DFT results

r²SCAN run on TaNbC2 (P-4m2) finished: bulk modulus B0 = 226 GPa